orthorhombic La2TiO5, Ti-site Mn | HSE06 hybrid DFT (remark: further charges may be stable) | trap level E_t − E_v (-1/-2) 2.93 eV | trap depth E_c − E_t (-1/-2) 2.20 eV
Sr4PtO6 (#167), (01-12) surface plane, top layer a half-occupied layer of Sr, then O, from the bulk band edges | HSE06 hybrid DFT | ionisation energy 2.51 eV
Sr(H2SO4)(HSO4)2 (#2) | r2SCAN+rVV10 | H–O nearest-neighbor distance 1.00 angstrom | S–O nearest-neighbor distance 1.43 angstrom | Sr–O nearest-neighbor distance 2.47 angstrom
BaNdInO4 (#14), (10-1) surface plane, top layer O, then O and BaInO, from the bulk band edges | r2SCAN meta-GGA (remark: 4f levels left out) | electron affinity 2.15 eV